Simulation summary

Formula, Space group, Case, Functional, Remark, Result
CuTlS, #129, "isolated sheet, 2 monolayers", DFT (LDA), -, ionization potential 3.5 eV
AlTi8, #139, "tantalum on the titanium site (next to 2 Al and 10 Ti), 1 in every 24 substituted", DFT-r2SCAN, -, density of states within about 0.4 eV of the Fermi level 1.210 states/eV per atom
Al3Ni2CoRu2, #160, "neutral nickel-on-cobalt antisite, periodic cell with 32 atoms", DFT-PBEsol, -, density of states within about 0.4 eV of the Fermi level 0.740 states/eV per atom; spin polarisation near the Fermi level -32.04 %; net spin moment of the cell 8.574 μB; largest spin moment on one atom 1.709 μB
MgPb4S2Se3, R3m, "(11-20) surface, 4.2 Å film", DFT-HSE06, "doubtful: the cells may differ in a second way, such as a distortion that only some of them made, so their differences needn't come from the stated change", electron affinity 2.8 eV
Ta4AlS8, F-43m, -, DFT-HSE06, -, density of states within about 0.4 eV of the Fermi level 0.378 states/eV per atom
ZrHf3CN2, #160, -, DFT-PBEsol, -, density of states within about 0.2 eV of the Fermi level 0.556 states/eV per atom
ZnGa4As4S, R3m, -, DFT-HSE06, -, computed smallest direct gap 1.355 eV
NiHfGe2, #129, -, MACE-MPA-0 (machine-learned potential), -, bulk modulus 123 GPa
NiRuTa2Si2 (11-20), #160, 8.1 Å thick film, HISS, -, ionization potential 4.5 eV
Pb4Na2Rb2Sb3As, #8, -, DFT-r2SCAN, -, formation energy -0.4 eV/atom
kaliochalcite (KH3Cu2S2O10), -, "lithium on the copper site, 1 in every 4 substituted", PET-OMat-S (machine-learned potential), -, substitution energy -2.9 eV
SnSi2, #10, "nitrogen on the silicon site (site 2 of 4), 1 in every 16 substituted", DFT-HSE06, doubtful: it includes the strain energy of another functional's geometry, substitution energy 1.5 eV
orthorhombic dicobalt silicide (110), -, 8.8 Å thick film, MACE-MPA-0 (machine-learned potential), -, surface energy 2.5 J/m2
BiAgCa, #186, -, HSEsol, doubtful: the gap is so narrow that the bands may be crossed or inverted, computed band gap 0.1 eV
AlCo3Mn2, #65, -, DFT-PBEsol, -, magnetic moment 1.3 μB/atom
RuNiLaGe2, #119, "neutral ruthenium-on-germanium antisite, 25-atom host supercell, chemical potentials taken from the elemental phases", PET-OMAD-S (machine-learned potential), -, formation energy 1.9 eV
M-type lutetium tantalate, #15, -, DD-RSH-CAM, -, computed widest gap near the Fermi level 6.936 eV; computed gap between filled and empty levels 6.936 eV
InBaP, -, "(100)-oriented slab, ca. 8 Å thick, in the ordered crystal's own setting, outermost Ba sites occupied by Sr", BEEF-vdW, doubtful, work function 3.9 eV
Al5GaN4P2, #8, "neutral aluminum-on-phosphorus antisite (site 2 of 2), periodic cell with 24 atoms", DFT (LDA), doubtful, net spin moment of the cell 0.005 μB
GaTi2C (11-20), #160, 7.6 Å thick film, DFT-HSE06, doubtful: it includes the strain energy of another functional's geometry, surface energy 2.6 J/m2
MnFe2Co4Pd2, P3m1, -, DFT-r2SCAN, -, density of states within about 0.4 eV of the Fermi level 0.729 states/eV per atom; spin polarisation near the Fermi level -60.31 %; largest spin moment on one atom 3.535 μB
GaIn4P4Sb (100), #44, 8.4 Å thick film, BEEF-vdW, -, computed smallest direct gap 0.599 eV
graţianite (Bi2MnS4), -, -, PBEsol+DMFT, not the ground state, largest lasting moment of a d shell in the paramagnet 4.779 μB; largest instantaneous moment of a d shell 4.802 μB
ZnCd4SeTe4 (100), #119, 9.0 Å thick film, DFT-HSE06, -, surface energy 0.2 J/m2
haydeeite (MgH6Cu3O6Cl2), -, "neutral lithium in an interstitial position, periodic cell with 36 atoms", PBE0-1/3, "doubtful: the moment doesn't fit the electron count, so bands are partly filled on this k-mesh", computed widest gap near the Fermi level 2.926 eV; computed gap between filled and empty levels 0.000 eV; net spin moment of the cell 4 μB; largest spin moment on one atom 0.774 μB
Sn2Pb5S7 (010), #2, 13.0 Å thick film, DFT-PBEsol, -, surface energy 0.3 J/m2
Ge2Si5C, Cm, "(010) surface, 9.2 Å film", DFT-r2SCAN, -, ionization potential 4.9 eV
Zn3MgSeTe3, #25, -, DFT-PBEsol, -, bulk modulus 49 GPa
TaTiO4 (010), #13, 5.6 Å thick film, DFT-HSE06, -, electron affinity 3.2 eV
Zn3LaMg2, #191, "nickel on the zinc site, 1 in every 18 substituted", DFT (LDA), doubtful: it includes the strain energy of another functional's geometry, substitution energy 0.4 eV
Rh2SmGe2 (100), #139, 4.1 Å thick film, DFT-HSE06, -, density of states within about 0.2 eV of the Fermi level 0.524 states/eV per atom; spin polarisation near the Fermi level 20.52 %; largest spin moment on one atom 5.837 μB
CuWTa2 (110), #123, 4.6 Å thick film, HSE03, -, density of states within about 0.2 eV of the Fermi level 0.775 states/eV per atom